r²SCAN run on a-InGaZnO4 at a low density of 5.24 g/cm³, O atom (bonded to 1 In, 1 Ga and 1 Zn at 1.85 to 2.21 Å), defect-free quenched configuration #1 (remark: such values missed their lab check; a learned potential made the glass) finished: quadrupole coupling C_Q of ¹⁷O = 4.99 MHz, field-gradient asymmetry η = 0.42